Computed values

formula; symmetry; system; experimental value; method; workfunction [eV]
(311)-oriented Ru3NbTa2 surface; Pmma; -; -; r2SCAN; 4.5
(10-13)-oriented Sc2SiBSe surface; P6_3/mmc; -; -; r2SCAN; 4.1
(221)-oriented Mg3GeBr3 surface; Pm-3m; -; -; PBEsol; 4.6
TaVTc2; Fm-3m; (331) surface; -; r2SCAN; 4.3
(111)-oriented Nb5SiSb2 surface; Pnma; -; -; r2SCAN+rVV10; 4.2
(111)-oriented HfScB4 surface; Pmma; -; -; r2SCAN; 3.9
(201)-oriented NiLiSi surface; Pnma; no spin; -; r2SCAN; 3.8
(110)-oriented ZrScN2 surface; P4/nmm; -; -; r2SCAN; 2.1
(131)-oriented W2TaB surface; Cmcm; -; -; PBEsol; 4.5
PaRu3B; Pm-3m; (111) surface; -; r2SCAN; 4.6
(11-26)-oriented Rh3Mg2Sb surface; R-3m; -; -; PBEsol; 4.3
(31-1)-oriented RhMg2Si2 surface; C2/m; -; -; r2SCAN; 4.1
ScTi2Ru3; P-3m1; (10-12) surface; -; r2SCAN; 3.5
(010)-oriented Ca3Sr2Si5 surface; Cmcm; -; -; r2SCAN; 1.8
(001)-oriented Ti4HfN5 surface; I4/m; -; -; r2SCAN; 2.6
(100)-oriented Co3CuO6 surface; C2/m; -; -; r2SCAN; 6.0
(100)-oriented half-Heusler FeTiSb surface; -; -; -; r2SCAN; 3.3
(113)-oriented Ga5ZnTa2 surface; P-4m2; -; -; r2SCAN; 4.2
(212)-oriented Al2GaZn surface; P4/mmm; -; -; r2SCAN+rVV10; 4.1
Na4Ag2O; P4/nmm; (101) surface; -; r2SCAN; 2.5
Pd7Zn3; P4/mmm; (110) surface; -; LDA; 5.3
(01-18)-oriented Zr2Hf2CN3 surface; R-3m; -; -; r2SCAN; 2.4
(013)-oriented GaPd2 surface; Pnma; -; -; r2SCAN; 4.7
(110)-oriented Cd3Mg surface; Pm-3m; -; -; r2SCAN; 4.0
(021)-oriented Cu3K2Se3 surface; Cmcm; -; -; r2SCAN+rVV10; 4.2
NaBa3O2; Pmmn; (001) surface; -; r2SCAN; 2.3
α-NbO2; I41/a; (100) surface; -; r2SCAN; 3.9
FeRu2Al4Si; P4/mmm; (110) surface; -; r2SCAN; 4.6
(101)-oriented β-dimolybdenum nitride surface; -; -; Mo2N (phase not stated): work function = 5.33 eV; r2SCAN; 3.9
(101)-oriented CoFeGe2 surface; P2_1; -; -; r2SCAN; 4.8
(321)-oriented MoW3 surface; Pm-3n; -; -; r2SCAN+rVV10; 4.4
(10-17)-oriented Al4ZnNi surface; R-3m; no spin; -; PBEsol; 4.4